AgCrP2Se6 (C2) by r2SCAN+rVV10 => rms vibrational amplitude of P in the a direction at 298 K 0.090 Å, b-axis RMS displacement of P at 298 K 0.090 Å, rms displacement of P along c at 298 K 0.108 Å, rms vibrational amplitude of Se in the a direction at 298 K 0.105 Å, b-axis RMS displacement of Se at 298 K 0.105 Å, rms displacement of Se along c at 298 K 0.119 Å
ordered NbTe0.5S1.5 (No. 6) by r2SCAN+rVV10 => rms vibrational amplitude of S in the a direction at 298 K 0.085 Å, b-axis RMS displacement of S at 298 K 0.087 Å, rms displacement of S along c at 298 K 0.094 Å
Ag2MnInS4 (No. 82) by r2SCAN meta-GGA => rms displacement of Ag along c at 298 K 0.179 Å, 298 K rms displacement ⟨u_⊥c²⟩^(1/2) of silver atoms 0.166 Å, rms displacement of Mn along c at 298 K 0.127 Å, 298 K rms displacement ⟨u_⊥c²⟩^(1/2) of manganese atoms 0.131 Å, rms displacement of In along c at 298 K 0.135 Å, 298 K rms displacement ⟨u_⊥c²⟩^(1/2) of indium atoms 0.135 Å
BaRhTeO6 (No. 149) by r2SCAN meta-GGA => rms displacement of O along c at 298 K 0.100 Å, 298 K rms displacement ⟨u_⊥c²⟩^(1/2) of oxygen atoms 0.093 Å